According to rVV10, an ultrathin sheet of Ga6Te5Se (space group Cm) (2 ML) (remark: doubtful) has an electron affinity χ of 4.15 eV. According to PBEsol, NiVO4 (110) (space group C2/m) (10.5 Å slab) has a work function φ of 6.30 eV. At the PBEsol level, the (100) surface of Sc2Te (space group C2/m) (15.0 Å film) shows a work function φ of 3.61 eV. At the MACE-MPA-0 (machine-learned potential) level, In3As2Sb (space group Cmc21) shows a formation energy of -0.20 eV atom⁻¹. At the MACE-MPA-0 (machine-learned potential) level, SrNiSi2 (space group R-3m) shows a formation energy of -0.55 eV atom⁻¹. According to WC, YCu3O4 (space group Pm-3n) has a N(E) within ~0.4 eV of EF of 0.388 states/eV per atom. According to r2SCAN, the (110) surface of Sc3Ru2Al (space group P4/mmm) (9.1 Å film) has a work function φ of 4.00 eV. At the optB88-vdW level, selenium-site sulfur (site 2 of 3) in SnPSe3 (space group P21/c) (on 1 of 24 sublattice sites) (remark: doubtful: it includes the strain energy of another functional's geometry) shows a substitutional energy of -0.40 eV. At the PET-OMat-S (machine-learned potential) level, boron-site gallium in Pd13B2 (space group P-1) (on 1 of 4 sublattice sites) shows a substitutional energy of 1.10 eV. At the HSE06 level, thallium-site tin in AuTlS2 (space group P4/mbm) (on 1 of 8 sublattice sites) (remark: doubtful: it includes the strain energy of another functional's geometry) shows a substitutional energy of 1.33 eV. At the LDA level, Sc4As2SeS (space group P2/m) shows a N(E) within ~0.4 eV of EF of 0.413 states/eV per atom. According to PBEsol, a neutral indium vacancy defect (site 1 of 4) in In4Ga4P7As (space group P1) (32-atom cell, μi = μi(pure element)) (remark: doubtful) has a defect formation energy of 3.47 eV.